Formula  Symmetry  Functional  Remark  Computed band-gap energy [eV]  expt.
LaWON$_{2}$  #14  HSE06  -  0.00  -
barium silver sulfide (BaAg$_{3}$S$_{3}$)  #176  HSE06  -  0.00  -
FeGeF$_{6}$  #2  r2SCAN+U  -  2.89  -
Ga(SeH)Se  #33  HSE06  -  2.79  -
Na$_{5}$Ho$_{4}$Si$_{4}$O$_{16}$F  #82  HSE06  4f levels left out  6.70  -
BaC$_{2}$O$_{4}$·H$_{2}$O  #12  GW (G0W0 from r2SCAN)  -  6.71  -
Tl2Sn2S5  C2/c  r2SCAN+rVV10  -  1.63  band gap 1.17 eV
magnesium iron chromium oxide (MgFeCrO$_{4}$)  #91  HSE06  -  3.11  -